First-principles data

Q: What does LDA give for GeO8SiSn2 (Cmm2)?
A: The unit-cell edge length a is 6.350 angstrom, the lattice constant b is 6.366 angstrom, the unit-cell parameter c is 5.997 angstrom, the crystallographic density D_x is 6.386 g/cc and the average nearest-neighbor distance is 1.861 angstrom.

Q: What does PBE+U give for EuF4Zn (Cmcm)?
A: The total magnetic moment per atom is 1.2 μ_B/atom.